cubic Sr3Ir4Sn4(321) in I-43m; r2SCAN+rVV10; γ_surf: 1.32 J m⁻²
cubic Y3PbC(310) in Pm-3m; r2SCAN+rVV10; γ_surf: 1.42 J m⁻²
tetragonal TiSn2O4(110) in P42/mbc; r2SCAN meta-GGA; γ_surf: 0.27 J m⁻²
orthorhombic CaNiGe(101) in Pnma, no spin; r2SCAN meta-GGA; γ_surf: 0.68 J m⁻²
orthorhombic KY2CuS4(130) in Cmcm, another cut; r2SCAN+rVV10 (remark: may be polar); γ_surf: 0.87 J m⁻²
tetragonal La2Bi(001) in I4/mmm; GGA-PBE; γ_surf: 0.54 J m⁻²
YNb3O3 in Pm-3m, (111) surface; r2SCAN meta-GGA; γ_surf: 0.81 J m⁻²
trigonal ThCu2As2(0001) in P-3m1; r2SCAN+rVV10; γ_surf: 0.68 J m⁻²